Simulation summary

Task: estimate the HSE06-D3(BJ)//r²SCAN+rVV10 result for the reaction O-H* + O-Sn(iPr)(NMe2)2* → (O)2Sn(iPr)(NMe2)* + HNMe2 (later ligand exchange; following O-H* + Sn(iPr)(NMe2)3 → O-Sn(iPr)(NMe2)2* + HNMe2; the grafted Sn is bonded to one O of the surface) on amorphous SiO2 with 4.1 OH per nm² (1.45 nm² cell) (remark: one patch of a glass that a learned potential made).
Answer: computed initial band gap E_g of the thin slab with its surface states 4.74 eV, energy of the slab's highest occupied state with respect to vacuum prior to reaction -5.71 eV, lowest unoccupied orbital energy of the unreacted slab on the vacuum scale -0.97 eV and computed thin-slab band gap including surface states at the transition state 4.51 eV